Calculations on monoclinic La3Pd8Ga3 (space group C2/m, #12) with r²SCAN yield a unscreened plasma energy of free electrons of 3.15 eV, a least unscreened plasma energy over polarisations of 2.66 eV, a lowest plasmon of 10.83 eV, a plasmonic quality −ε1/ε2 at 633 nm of 0.23, a sunlight absorbed by an opaque piece of 40 % and a daylight through a 10 nm film of 30 %.
With r²SCAN, we obtain for trigonal Au4In3Sb3 (space group P3m1, #156) a unscreened plasma energy of free electrons of 4.50 eV, a least unscreened plasma energy over polarisations of 4.24 eV, a lowest plasmon of 12.03 eV, a plasmonic quality −ε1/ε2 at 633 nm of 0.67, a sunlight absorbed by an opaque piece of 27 % and a daylight through a 10 nm film of 18 %.
Calculations on cubic V3PtC (space group Pm-3m, #221) with r²SCAN yield a unscreened plasma energy of free electrons of 2.88 eV, a lowest plasmon of 11.08 eV, a plasmonic quality −ε1/ε2 at 633 nm of 0.00, a sunlight absorbed by an opaque piece of 42 %, a daylight through a 10 nm film of 20 % and a mean interband ε2 from 800 to 2500 nm of 42.
With r²SCAN, we obtain for hexagonal Zr3Pd2PtZn3 (space group P-62m, #189) a unscreened plasma energy of free electrons of 3.47 eV, a least unscreened plasma energy over polarisations of 2.85 eV, a lowest plasmon of 13.05 eV, a sunlight absorbed by an opaque piece of 42 %, a daylight through a 10 nm film of 20 % and a width of hyperbolic range of 0.00 eV.
Calculations on Y5Rh6In (space group Immm) with r²SCAN yield a unscreened plasma energy of free electrons of 3.67 eV, a least unscreened plasma energy over polarisations of 3.28 eV, a lowest plasmon of 11.70 eV, a plasmonic quality −ε1/ε2 at 633 nm of 0.31, a sunlight absorbed by an opaque piece of 42 % and a daylight through a 10 nm film of 42 %.
Calculations on monoclinic Sr2InGe (space group P2_1/m, #11) with r²SCAN yield a unscreened plasma energy of free electrons of 2.03 eV, a least unscreened plasma energy over polarisations of 1.11 eV, a lowest plasmon of 11.23 eV, a sunlight absorbed by an opaque piece of 57 %, a daylight through a 10 nm film of 28 % and a width of hyperbolic range of 0.26 eV.
With r²SCAN, we obtain for orthorhombic BaMg2Zn6 (space group Immm, #71) a unscreened plasma energy of free electrons of 5.03 eV, a least unscreened plasma energy over polarisations of 4.28 eV, a lowest plasmon of 10.59 eV, a plasmonic quality −ε1/ε2 at 633 nm of 0.53, a sunlight absorbed by an opaque piece of 30 % and a daylight through a 10 nm film of 23 %.
With r²SCAN, we obtain for triclinic AgSb (space group P-1, #2) a unscreened plasma energy of free electrons of 5.66 eV, a least unscreened plasma energy over polarisations of 2.74 eV, a lowest plasmon of 11.76 eV, a sunlight absorbed by an opaque piece of 37 %, a daylight through a 10 nm film of 19 % and a width of hyperbolic range of 0.66 eV.